Simulation summary

Within vdW-DF-cx, cubic indium tin antimonide InSnSb (F4̄3m, cubic) is found to have an atomic volume of 31.3 Å^3/atom.